Simulation summary

## Fe₈CuNi₃ (P-3m1, no. 164)
AM05 results
remark: doubtful: it includes the strain energy of another functional's geometry
enthalpy of formation: 0.09 eV per atom

## Ba₃TiSn₂O₉ (P-3m1, no. 164)
PBEsol results
theoretical density: 6.871 g/cm^3
mean nearest-neighbour (NN) spacing: 2.183 Å
a: 5.765 Å
cell length c: 7.063 Å
mean distance d_avg of the 6 nearest atoms from the Ti site: 1.974 Å